With DFT-HSE06, we obtain for Li<sub>2</sub>Se<sub>2</sub>O<sub>7</sub> [P-1] a calculated band gap of 5.6 eV.